Calculated properties

Task: estimate the r²SCAN result for BaIrGa3 [P-1].
Answer: minimum iridium–gallium bond distance d_min 2.35 Å, Ga–Ga nearest-neighbor distance 2.51 Å and minimum barium–gallium bond distance d_min 3.39 Å

Task: estimate the r²SCAN result for ScNi₃Ge₂ [No. 191].
Answer: minimum nickel–germanium bond distance d_min 2.37 Å and minimum scandium–germanium bond distance d_min 2.93 Å

Q: What does r²SCAN give for Sr₂ThH₈ [No. 71]?
A: The H–H nearest-neighbor distance is 2.22 Å, the minimum thorium–hydrogen bond distance d_min is 2.31 Å and the minimum strontium–hydrogen bond distance d_min is 2.41 Å.

Task: estimate the r²SCAN result for PtAg8Au2 [Immm].
Answer: minimum platinum–silver bond distance d_min 2.75 Å, minimum silver–gold bond distance d_min 2.77 Å and Ag–Ag nearest-neighbor distance 2.82 Å

Task: estimate the r²SCAN+rVV10 result for TcBr3 [P63/mcm].
Answer: minimum technetium–bromine bond distance d_min 2.54 Å

Q: What does r²SCAN+rVV10 give for C14H14N2S3 [P-1]?
A: The minimum hydrogen–nitrogen bond distance d_min is 1.03 Å, the minimum carbon–hydrogen bond distance d_min is 1.08 Å, the minimum carbon–nitrogen bond distance d_min is 1.30 Å, the C–C nearest-neighbor distance is 1.37 Å and the minimum carbon–sulfur bond distance d_min is 1.66 Å.

Task: estimate the r²SCAN+rVV10 result for TlHgAuTe₂ [No. 13].
Answer: minimum gold–tellurium bond distance d_min 2.62 Å, minimum mercury–tellurium bond distance d_min 2.87 Å and minimum thallium–gold bond distance d_min 3.06 Å

Task: estimate the r²SCAN result for Li₂HP₃O₉ [No. 1].
Answer: minimum hydrogen–oxygen bond distance d_min 1.04 Å, minimum phosphorus–oxygen bond distance d_min 1.48 Å and minimum lithium–oxygen bond distance d_min 2.05 Å

Q: What does r²SCAN+rVV10 give for Ag3NpBr6Cl2 [C2/m]?
A: The minimum silver–chlorine bond distance d_min is 2.44 Å and the minimum neptunium–bromine bond distance d_min is 2.76 Å.

Task: estimate the r²SCAN result for YMn₆Co₆ [No. 71].
Answer: Co–Co nearest-neighbor distance 2.38 Å, minimum manganese–cobalt bond distance d_min 2.50 Å, Mn–Mn nearest-neighbor distance 2.55 Å and minimum yttrium–manganese bond distance d_min 2.95 Å

Q: What does r²SCAN give for PdCu₅Ga₂ [No. 55]?
A: The Cu–Cu nearest-neighbor distance is 2.54 Å, the minimum copper–gallium bond distance d_min is 2.55 Å and the minimum palladium–gallium bond distance d_min is 2.59 Å.

Q: What does r²SCAN give for ScNiIn₅ [No. 123]?
A: The minimum nickel–indium bond distance d_min is 2.69 Å, the In–In nearest-neighbor distance is 2.93 Å and the minimum scandium–indium bond distance d_min is 3.13 Å.

Q: What does r²SCAN give for HfTi₂Ta [No. 123]?
A: The minimum titanium–tantalum bond distance d_min is 2.82 Å and the minimum hafnium–titanium bond distance d_min is 3.01 Å.

Q: What does r²SCAN give for Sr₂ZnAl₄Si₃ [No. 115]?
A: The minimum aluminum–silicon bond distance d_min is 2.56 Å, the minimum zinc–aluminum bond distance d_min is 2.58 Å and the minimum strontium–zinc bond distance d_min is 3.32 Å.

Q: What does r²SCAN give for Ba4Re6O19 [I23]?
A: The minimum rhenium–oxygen bond distance d_min is 1.92 Å and the minimum barium–oxygen bond distance d_min is 2.51 Å.

Task: estimate the r²SCAN result for CaSn₃ [No. 99].
Answer: Sn–Sn nearest-neighbor distance 3.19 Å and minimum calcium–tin bond distance d_min 3.35 Å

Q: What does r²SCAN+U give for Ba₂FeSnO₆ [No. 225]?
A: The minimum iron–oxygen bond distance d_min is 1.98 Å, the minimum tin–oxygen bond distance d_min is 2.07 Å and the minimum barium–oxygen bond distance d_min is 2.87 Å.

Q: What does r²SCAN give for ZrNb [Pmmn]?
A: The Nb–Nb nearest-neighbor distance is 2.66 Å and the minimum zirconium–niobium bond distance d_min is 2.95 Å.

Q: What does r²SCAN give for V₅Ir [No. 65]?
A: The V–V nearest-neighbor distance is 2.52 Å and the minimum vanadium–iridium bond distance d_min is 2.60 Å.

Task: estimate the r²SCAN result for Nb₂NiGe₂ [No. 12].
Answer: minimum nickel–germanium bond distance d_min 2.27 Å and minimum niobium–germanium bond distance d_min 2.65 Å

Task: estimate the r²SCAN result for ScPd₉Ag₂ [No. 123].
Answer: minimum palladium–silver bond distance d_min 2.79 Å, Pd–Pd nearest-neighbor distance 2.79 Å and minimum scandium–palladium bond distance d_min 2.79 Å

Q: What does r²SCAN give for Y₃Ge₃Si₂ [No. 189]?
A: The minimum germanium–silicon bond distance d_min is 2.47 Å and the minimum yttrium–silicon bond distance d_min is 3.02 Å.

Task: estimate the r²SCAN+U result for U2Np3O10 [P-1].
Answer: minimum neptunium–oxygen bond distance d_min 2.28 Å and minimum uranium–oxygen bond distance d_min 2.29 Å

Q: What does r²SCAN+rVV10 give for OsI2F6 [P-1]?
A: The minimum osmium–fluorine bond distance d_min is 1.87 Å and the I–I nearest-neighbor distance is 2.60 Å.